Computed values

crystal & space group & case & theory & result \\
\hline
AlGaO3 & R3c & +1% biaxial strain in the (11-20) plane & PBE+D3 & energy relative to the unstrained cell 2.409 meV/atom; mean in-plane stress, positive in tension 3.979 GPa \\
rhombohedral Ru₄GeSi₃ & R3, rhombohedral & -2.4% uniaxial strain parallel to [0001] & PBEsol & energy relative to the unstrained cell 8.345 meV/atom; uniaxial stress, positive in tension -8.450 GPa \\
tetragonal NaBaZrBiO₆ & P4/nmm, tetragonal & -0.5% uniaxial strain parallel to [110] & PBE & energy relative to the unstrained cell 0.337 meV/atom; uniaxial stress, positive in tension -1.247 GPa \\
monoclinic HfGeSiN₄ & Cm, monoclinic & biaxially strained by -2.4% in the (001) plane & PBE & energy relative to the unstrained cell 17.25 meV/atom; mean in-plane stress, positive in tension -10.41 GPa \\
hexagonal InGaSe₂ (indium gallium selenide) & P6₃mc, hexagonal & (0001) biaxial strain, ε_∥ = -1.5%, ε_⊥ = 0 & rev-vdW-DF2 & energy relative to the unstrained cell 3.990 meV/atom; mean in-plane stress, positive in tension -1.506 GPa \\
monoclinic Y₂GeSiO₇ & Cm, monoclinic & +1.5% uniaxial strain parallel to [001] & r2SCAN & energy relative to the unstrained cell 1.016 meV/atom; uniaxial stress, positive in tension 1.783 GPa \\
orthorhombic HfNb₂TiO₈ (hafnium niobium titanium oxide) & Cmm2, orthorhombic & +3% uniaxial strain parallel to [001] & MACE-MPA-0 (machine-learned potential) & energy relative to the unstrained cell 6.256 meV/atom; uniaxial stress, positive in tension 5.590 GPa \\
In₂Ga₂Se₃Te & - & free-standing 2D crystal, isotropic in-plane strain of +3% & MACE-MPA-0+D3(BJ) (machine-learned potential) & energy relative to the unstrained cell 13.33 meV/atom; mean in-plane stress, positive in tension 1.947 N/m \\
tetragonal Ge₃Si & P4̄m2, tetragonal & +1% uniaxial strain parallel to [001] & Tersoff (force field) & energy relative to the unstrained cell 0.770 meV/atom; uniaxial stress, positive in tension 1.126 GPa \\
MgZn5O6 & Cm & +3.6% uniaxial strain along [001] & MACE-MPA-0 (machine-learned potential) & energy relative to the unstrained cell 5.110 meV/atom; uniaxial stress, positive in tension 3.778 GPa \\
tetragonal Fe₃Co₃Ga₂C (iron cobalt gallium carbide) & P4mm, tetragonal & biaxially strained by +0.5% in the (001) plane & PET-OMat-S (machine-learned potential) & energy relative to the unstrained cell 0.416 meV/atom; mean in-plane stress, positive in tension 1.183 GPa \\
orthorhombic Mn₂CoNi intermetallic & Pmmm, orthorhombic & biaxially strained by -1.5% in the (001) plane & MEAM (force field) & energy relative to the unstrained cell 4.430 meV/atom; mean in-plane stress, positive in tension -4.119 GPa \\